Calculated properties

Formula  Symmetry  Theory  Remark  Result
cubic PbCuDy  #216  MS-B86bl  -  density of states within about 0.2 eV of the Fermi energy 2.583 states/eV per atom; mean magnitude of the group velocity on the Fermi surface 0.568 10⁵ m/s; DOS spin polarization near E$_{F}$ -92.62 %; maximum local spin moment 4.629 μB
trigonal Zn$_{5}$Pb$_{3}$S$_{6}$Te$_{2}$  #156  HSE06  doubtful: the gap is so narrow that the bands may be crossed or inverted  theoretical E$_{g}$ (direct) 0.737 eV